First-principles data

SbOBr (P4/nmm)
functional: HSE06+D3
lattice constant a: 3.775 Å
c-axis lattice parameter: 8.523 Å
crystal density: 5.950 g/cm3
average nearest-neighbor distance: 2.525 Å

Au3V2 (I4/mmm)
functional: PET-MAD-S 1.6 (machine-learned potential)
bulk modulus K: 159 GPa

Ni3Te4 (R-3m)
functional: HSE06
near-Fermi-level density of states (DOS, window half-width ≈ 0.2 eV): 0.521 states/eV per atom

Al2AuNi3 (P6/mmm)
functional: PET-OMat-S (machine-learned potential)
G_VRH: 52.99 GPa
VRH Young's modulus: 139.6 GPa
c11: 216.3 GPa
c12: 124.9 GPa
c13: 65.00 GPa
c33: 209.9 GPa

Cs2NiRhS4 (P2/c), [010] axis strained uniaxially by -3%
functional: SevenNet-l3i5 (machine-learned potential)
volume: 22.8 Å3/atom

Al3Cu2NiSc2Zr (Amm2), +0.75% isotropic strain within the (100) plane
functional: r2SCAN
lattice constant a: 3.510 Å
unit cell dimension b: 12.07 Å
c-axis lattice parameter: 6.911 Å
crystal density: 5.079 g/cm3
average nearest-neighbor distance: 2.591 Å
shortest bond length from Sc to its first coordination sphere: 2.734 Å

L10 CoPt, -0.75% isotropic strain within the (001) plane
functional: HSE03
remark: doubtful
E_strained − E_unstrained: 0.642 meV atom⁻¹

HgCoC4N4Se4 (I-4), +1.6% biaxial strain in the (001) plane
functional: r2SCAN
remark: doubtful: it relaxed to a cell whose proportions differ from the given one's by over 8%
magnetization M: 0.21 Bohr magnetons per atom

CSbZr6 (R-3)
functional: AM05
near-Fermi-level density of states (DOS, window half-width ≈ 0.2 eV): 0.781 states/eV per atom

CrO3Si (Pmma)
functional: r²SCAN+rVV10
remark: not the ground state
max. atomic spin moment m_s: 3.690 μ_B

XeC2O4F2 (C2/m), at 1.5 GPa
functional: HSE06+D3(BJ)
calculated minimum direct band gap: 4.767 eV

Ni4AgPdSn8 (C2/m), -2% biaxial strain in the (001) plane
functional: HISS
near-Fermi-level density of states (DOS, window half-width ≈ 0.4 eV): 0.244 states/eV per atom
E_strained − E_unstrained: 9.314 meV atom⁻¹
mean in-plane normal stress in the tension-positive convention: -3.926 GPa

Cs2TeO4 (I4/mmm)
functional: r2SCAN
Debye temperature from elastic constants: 292.6 K

C7H5NS5 (P-1), [100] axis strained uniaxially by -0.5%
functional: HSE06+D3(BJ)
calculated minimum direct band gap: 1.954 eV

AgGa2S3I (Cm)
functional: r2SCAN
G_VRH: 18.24 GPa
VRH Young's modulus: 47.58 GPa
Poisson's ratio (Voigt–Reuss–Hill average): 0.304
isotropic aggregate V_P: 3.785 km s⁻¹
aggregate shear-wave velocity V_S: 2.009 km s⁻¹

AgAu (Pm-3m)
functional: EAM (force field)
relative energy vs. the I41/amd polymorph: 59.65 meV atom⁻¹

F2NpO2 (R-3m), [11-20] axis strained uniaxially by +1%
functional: rVV10
c-axis lattice parameter: 14.85 Å
crystal density: 6.595 g/cm3
average nearest-neighbor distance: 2.038 Å
shortest bond length from O to its first coordination sphere: 1.774 Å
distance from O to its farthest first-shell neighbor: 1.774 Å
mean transverse strain ε_trans: -0.307 %
measured: unstrained F2NpO2 (UO2F2 type, R-3m): a = 4.178, c = 15.8 Å; unstrained F2NpO2 (rhombohedral, R-3m): density 6.41 g/cm³

C6H4Br2O2Se (Pc), at 1 GPa
functional: LDA
remark: doubtful
m_e*: 1.04 m_e

Mo3IrPtAl3 (P3), P3 order with 58% unlike pairs
functional: r2SCAN
volume: 15.1 Å3/atom

MnPdS3Se (Cm)
functional: SCAN+rVV10
formation enthalpy: -0.54 eV/atom

NiSi3Zr (Cmmm)
functional: r2SCAN
lattice constant a: 3.888 Å
unit cell dimension b: 20.22 Å
c-axis lattice parameter: 3.802 Å
crystal density: 5.203 g/cm3
average nearest-neighbor distance: 2.330 Å

C20H20S2 (P-1), under an applied pressure of 2 GPa
functional: rMGGAC
remark: doubtful
harmonic mean of the directional hole effective masses: 2.078 m_e

GaN6Sc5 (C2/m), +1% isotropic strain within the (001) plane
functional: r2SCAN
calculated minimum direct band gap: 1.731 eV

Cu2Ge (Fm-3m)
functional: rMS-RPBEl
calculated energy band gap: 0.00 eV